| Compound | System | Functional | Remark | Result |
|---|---|---|---|---|
| a-HfO₂ with an OH site density of 6.7 sites/nm² | reaction Hf(NO3)4 → Hf(NO3)3* + NO3* at a full inhibitor layer of aniline (bound by aniline + OH* → C6H6N* + H2O; 4.2 per nm²), 1.19 nm² surface unit cell, gas-phase pressure of 10 Pa | transition-state theory on r²SCAN+rVV10 | not checked against measurements; a higher saddle may lie on the way; from a constrained structure, not a true saddle; one patch of a glass that a learned potential made; other bonds change too; the product can fall back, so it assumes a further step that takes 1 s; with estimated vibrations | log10 of the net rate per site in s⁻¹ at 150 °C, ignoring competing reactions -30.9; log10 of the net rate per site in s⁻¹ at 250 °C, ignoring competing reactions -28.1; log10 of the net rate per site in s⁻¹ at 350 °C, ignoring competing reactions -26.1 |
| Ge(100)-(2×1), with one H on each dimer atom | reaction Ge-H* + MoOCl4 → Ge-MoOCl3* + HCl, 1.28 nm² cell | HSE06-D3(BJ)//r²SCAN+rVV10 | r2SCAN+rVV10 missed its lab check on barriers; an electron probably moves on adsorption; its electronic state is in doubt; the path was followed in a higher electronic state | barrier height measured from the adsorbed state 0.92 eV |
| pristine Cu(111) | bis(ethylcyclopentadienyl)ruthenium adsorbed on a full inhibitor layer of 1-hexene (bound by BuCHCH2 → C6H11* + ½ H2; 2.7 per nm²), less one molecule per cell,, simulation cell cross-section 1.48 nm² | r²SCAN+rVV10 | the inhibitors move aside, over an unknown barrier | shortest adsorbate–surface C–Cu distance (C of the adsorbate, Cu of the surface) 2.76 Å; precursor Ru height above the top non-hydrogen atom of the undisturbed layer -0.3 Å; Q_Bader(adsorbate) -0.03 e |
| Si(100)-(2×1) surface with one NH₂ and one H per dimer and all NH₂ groups aligned on one side of the row | reaction N-H* + Hf(NMe2)4 → N-Hf(NMe2)3* + HNMe2 (Hf(NMe2)4 = tetrakis(dimethylamido)hafnium) at a full inhibitor layer of butanethiol (bound by BuSH + NH2* → C4H9S* + NH3; 3.4 per nm²), less one molecule per cell,, simulation cell cross-section 1.18 nm² | rev-vdW-DF2//r²SCAN+rVV10 | not checked against measurements | reaction energy from the separated reactants to the adsorbed products -0.16 eV |
| bare Ru(0001) | reaction HfCp(NMe2)3 → C11H22HfN3* + H* (by C-H scission; HfCp(NMe2)3 = (cyclopentadienyl)tris(dimethylamido)hafnium) at a full inhibitor layer of (dimethylamino)trimethylsilane (bound by SiMe3(NMe2) → SiC5H14N* + ½ H2; 1.9 per nm²), 1.57 nm² cell | rev-vdW-DF2//r²SCAN+rVV10 | not checked against measurements; an unconfirmed saddle; the inhibitors move aside, over an unknown barrier | barrier height measured from the adsorbed state 1.30 eV |
| bare cubic TaN(100), distorted | HfCl4 adsorbed, simulation cell cross-section 1.54 nm² | RPBE//r²SCAN+rVV10 | not checked against measurements; its electronic state is in doubt; the ideal slab's distortion is peculiar to this cell | non-dissociative adsorption energy (negative if bound) -1.54 eV |
| pristine Mo(110) | reaction [C7H5O2]* + MoCl5 → Cl* + [C7H5O2]MoCl4* at a full inhibitor layer of benzoic acid (bound by PhCOOH → C7H5O2* + ½ H2; 2.0 per nm²), 1.54 nm² surface unit cell, gas-phase pressure of 10 Pa | transition-state theory on optB88-vdW//r²SCAN+rVV10 | not checked against measurements; a higher saddle may lie on the way; no saddle was found; the products lie above the transition state; with estimated vibrations | log₁₀ of the forward reaction rate per surface site (s⁻¹) at 400 °C, back reaction ignored 4.1 |
| amorphous Si₃N₄, surface groups: 4.3 NH₂/nm² + 4.3 NH/nm² | tricarbonyl(trimethylenemethane)ruthenium adsorbed on a full inhibitor layer of phenol (bound by phenol → C6H5O* + H*; 1.7 per nm²), simulation cell cross-section 1.16 nm² | HSE06-D3(BJ)//r²SCAN+rVV10 | not checked against measurements; one patch of a glass that a learned potential made; the slab has a lower form | non-dissociative adsorption energy (negative if bound) -0.84 eV |
| pristine Ta(110) | reaction RuO4 → Ru* + O* + O* + O* + O* (in which further bonds part too), simulation cell cross-section 1.23 nm² | r²SCAN+rVV10 | a structure isn't fully relaxed; other bonds change too | Bader atomic charge of the Ta atom taking part in the reaction, at the transition state 0.82 e; Bader atomic charge of the Ru atom taking part in the reaction, at the transition state 0.28 e; Bader atomic charge of the O atom taking part in the reaction, at the transition state -1.24 e |
| pristine W(110) | reaction MoF6 → MoF5* + F* at a full inhibitor layer of butanethiol (bound by BuSH → C4H9S* + ½ H2; 6.1 per nm²), simulation cell cross-section 1.48 nm² | rev-vdW-DF2//r²SCAN+rVV10 | not checked against measurements; other bonds change too; the inhibitors move aside, over an unknown barrier | reaction energy from the separated reactants to the adsorbed products -1.14 eV |
| amorphous Ta₂O₅ at an OH density of 4.7 per nm² on which Ru(dmpd)2 has reacted with a surface O-H* to give O-Ru(dmpd)* and Hdmpd | reaction Ru(dmpd)* + H2 → RuH* + Hdmpd, simulation cell cross-section 1.27 nm² | HSE06-D3(BJ)//r²SCAN+rVV10 | not checked against measurements; one patch of a glass that a learned potential made; the precursor's own reaction is doubtful; the reference surface relaxed to a lower form; the saddle covers only part of the step; the slab has a lower form | barrier height measured from the adsorbed state 0.26 eV; saddle-point energy relative to the isolated reactants -0.17 eV |
| clean TiN(100) | dicarbonyl(cyclopentadienyl)(ethyl)ruthenium adsorbed on a full inhibitor layer of bis(dimethylamino)dimethylsilane (bound by SiMe2(NMe2)2 → SiC4H12N* + C2H6N*; 1.1 per nm²), less one molecule per cell,, simulation cell cross-section 1.78 nm² | transition-state theory on r²SCAN+rVV10 | not checked against measurements; with estimated vibrations | activation energy of non-dissociative desorption at 250 °C (Arrhenius) 1.12 eV; log10 of the prefactor of molecular desorption in s⁻¹ at 250 °C 19.0; log10[k_des,mol (s⁻¹)] at 150 °C 5.7; log10[k_des,mol (s⁻¹)] at 250 °C 8.3; log10[k_des,mol (s⁻¹)] at 350 °C 10.0 |
| low-cristobalite SiO₂(101) carrying 4.9 surface-bound Cl per nm² | MoCl5 adsorbed, 1.63 nm² surface unit cell, gas-phase pressure of 10 Pa | transition-state theory on optB88-vdW//r²SCAN+rVV10 | not checked against measurements | log10 θeq of the intact molecule at 250 °C, neglecting reactions -8.8 |
| a-Al₂O₃ with an OH site density of 7.2 sites/nm² | reaction O-[C3H9Si]* + MoO2(acac)2 → O-MoO(acac)2(O[C3H9Si])* (MoO2(acac)2 = bis(acetylacetonato)dioxomolybdenum) at a full inhibitor layer of (dimethylamino)trimethylsilane (bound by SiMe3(NMe2) + H* → SiC3H9* + C2H7N; 2.7 per nm²), less one molecule per cell,, 1.11 nm² surface unit cell, gas-phase pressure of 10 Pa | transition-state theory on ωB97M-V//r²SCAN+rVV10 | not checked against measurements; an unconfirmed saddle; crowded by its periodic images; one patch of a glass that a learned potential made; the slab has a lower form; with estimated vibrations | log10 of the forward rate constant from the adsorbed state (s⁻¹) at 250 °C -12.0 |
| hydroxylated rutile SnO2(110), with 4.7 terminal OH and 4.7 bridging OH per nm² | reaction O-H* + HfCp(NMe2)3 → O-Hf(NMe2)3* + CpH (with further changes of bonds; HfCp(NMe2)3 = (cyclopentadienyl)tris(dimethylamido)hafnium), 1.29 nm² cell | optB88-vdW//r²SCAN+rVV10 | not checked against measurements; other bonds change too; sensitive to the slab's thickness | reaction energy including product desorption, relative to the separated reactants -1.77 eV |
| pristine Co(0001) | reaction CoCp(CO)2 → Co(C5H5)(CO)* + CO* (CoCp(CO)2 = dicarbonyl(cyclopentadienyl)cobalt) at a full inhibitor layer of aniline (bound by aniline → C6H6N* + ½ H2; 2.0 per nm²), simulation cell cross-section 1.47 nm² | rev-vdW-DF2//r²SCAN+rVV10 | not checked against measurements; the inhibitors move aside, over an unknown barrier; the top may be a constrained point on the way into the layer | saddle-point energy relative to the isolated reactants -0.32 eV; shift of the transition-state energy by the inhibitor, inhibited less uninhibited surface, each at its best site 2.07 eV |
| pristine Ir(111) | reaction Ru(tmm)(CO)3 → C7H5O3Ru* + H* (by C-H scission; Ru(tmm)(CO)3 = tricarbonyl(trimethylenemethane)ruthenium) at a full inhibitor layer of (dimethylamino)trimethylsilane (bound by SiMe3(NMe2) → SiC5H14N* + ½ H2; 1.9 per nm²), less one molecule per cell,, 1.59 nm² surface unit cell, gas-phase pressure of 10 Pa | transition-state theory on r²SCAN+rVV10 | not checked against measurements; other bonds change too; with estimated vibrations | log10 of the net rate per site in s⁻¹ at 150 °C, ignoring competing reactions 4.2; log10 of the net rate per site in s⁻¹ at 250 °C, ignoring competing reactions 4.2; log10 of the net rate per site in s⁻¹ at 350 °C, ignoring competing reactions 4.1 |
| Si₀.₅Ge₀.₅(100)-(2×1):H (1 H per dimer atom) | reaction Si-H* + PH2(tBu) → Si-PH(tBu)* + H2 (PH2(tBu) = (tert-butyl)phosphine), simulation cell cross-section 1.22 nm² | r²SCAN+rVV10 | one random arrangement of the alloy | final-state (FS) bond length of the new P–Si bond 2.27 Å |
| bare NiSi(010) slab cut from the Pnma cell with b as its shortest edge | reaction [C6H5N]H* + Hf(NMe2)4 → [C6H5N]Hf(NMe2)3* + HNMe2 (Hf(NMe2)4 = tetrakis(dimethylamido)hafnium) at a full inhibitor layer of aniline (bound by aniline → C6H6N* + H*; 2.7 per nm²), less one molecule per cell,, 1.13 nm² surface unit cell, gas-phase pressure of 10 Pa | transition-state theory on optB88-vdW//r²SCAN+rVV10 | not checked against measurements; the slab has a lower form; with estimated vibrations | Arrhenius activation energy for reaction from the adsorbed state (250 °C) 0.58 eV; log10 of the forward rate constant from the adsorbed state (s⁻¹) at 250 °C 2.6; base-10 logarithm of the reverse rate coefficient in s⁻¹ at 250 °C 5.1; log10 of the reactive sticking probability at 250 °C -4.5 |